First-principles data

r²SCAN+rVV10 run on Co7O12 in #146 finished: magnetic moment = 0.2 μB per atom
r²SCAN+rVV10 run on Ba2Pt3 in #194 finished: density = 11.52 g/cm³, cohesive energy = 5.31 eV/atom, states at Fermi level = 0.28 per eV per atom
r²SCAN+U run on ZnGaCrO4 in #74 finished: magnetic moment = 0.0 μB per atom
r²SCAN+U run on NiCoO4 in #10 finished: magnetic moment = 0.0 μB per atom
HSE06 hybrid DFT run on AlVN2 in P63/mmc finished: calculated band gap = 1.3 eV
HSE06 hybrid DFT run on caesium magnesium bromide in #194 finished: calculated band gap = 5.5 eV
a fit to the RPA's screening (on r²SCAN's bands) run on RbSnSb in #186 finished: inverse range of the screening = 1.07 Å⁻¹
r²SCAN+rVV10 run on Cs3W5S10F3 in #2 finished: density = 6.34 g/cm³, cohesive energy = 5.15 eV/atom
HSE06 hybrid DFT run on NaLi4AuO4 in C2/m finished: calculated least direct gap = 3.74 eV
HSE06 hybrid DFT run on NaBaBi in #189 finished: magnetic moment = 0.0 μB per atom
r2SCAN meta-GGA run on NdMnRhGe2 in #119 finished: density = 8.12 g/cm³, states at Fermi level = 0.373 per eV per atom
r2SCAN meta-GGA run on lithium manganese dioxide in #1 finished: magnetic moment = 0.2 μB per atom
r2SCAN meta-GGA run on Nb3Mo3Os2 in #155 finished: density = 12.15 g/cm³, energy above competing phases = 60 meV/atom, cohesive energy = 6.74 eV/atom, states at Fermi level = 0.74 per eV per atom
DFT (PBE) run on SrTc2O8 in #164, non-spin-polarized finished: volume = 23 Å³ per atom
HSE06+D3 run on NaCuBe2As2 in #166 finished: formation energy = -0.2 eV per atom
r2SCAN meta-GGA run on HfIrBe in #189 finished: density = 14.94 g/cm³, energy above competing phases = -79 meV/atom, cohesive energy = 6.65 eV/atom, states at Fermi level = 0.45 per eV per atom
r2SCAN meta-GGA run on Ti3Ni2Si in #227 finished: density = 5.83 g/cm³, energy above competing phases = 0 meV/atom, cohesive energy = 5.27 eV/atom, states at Fermi level = 0.61 per eV per atom
r2SCAN meta-GGA run on RbRu2As2 in #139 finished: formation energy = -0.5 eV per atom
r2SCAN meta-GGA run on LiIn2SbTe2 in #119 finished: magnetic moment = 0.0 μB per atom
DFT (PBE) run on TaW2BP2 in #38 finished: formation energy = -0.5 eV per atom
r2SCAN meta-GGA run on RbMgVO4 in R3 finished: volume = 19 Å³ per atom
r2SCAN meta-GGA run on Sr2CoSbO6 in #2 finished: formation energy = -2.2 eV per atom
r²SCAN+rVV10 run on MoSI in #2 finished: formation energy = -0.6 eV per atom
r2SCAN meta-GGA run on BaMgMnGe2 in #119 finished: largest atomic moment = 4.12 μB, magnetisation = 0.00 T, size of the spin polarisation at Fermi level = 0.0 %, lead of parallel spins over the best other order = -7 meV per magnetic atom